Computed values

According to PBEsol (partly with r2SCAN force constants) + T-matrix and Boltzmann transport, Gd on In's site in bixbyite In2O3 (Ia-3) (C2-symmetric In site, neutral, 1e20 defects/cm³) (remark: the same calculation in r2SCAN missed its lab check) has a loss of lattice thermal conductivity (LTC) at 300 K of 5.5 % and an excess thermal resistivity at 300 K of 4.5 m K/kW.

At the optB88-vdW//rev-vdW-DF2 level, the decomposition of CH3OH* to CH3O* + H* over Mo(321) in the presence of coadsorbed cyclopentadienyl (Cp) at 2.4 nm⁻² (A = 1.67 nm²) (remark: not checked against measurements; the layer has a lower arrangement that the search missed) shows a reaction energy relative to isolated adsorbed species, without coadsorbate interactions of -1.71 eV.